cubic InAl₃As₄ in P4̄3m, cubic, Hf replacing In (HfIn), an ordered alloy | hybrid DFT (HSE06) | nearest-neighbour Hf–As distance, charge state +1: 2.59 angstrom | Hf dopant offset from the lattice site at q = +1: 0.02 angstrom | nearest-neighbour Hf–As distance, charge state 0: 2.61 angstrom | Hf dopant offset from the lattice site at q = 0: 0.01 angstrom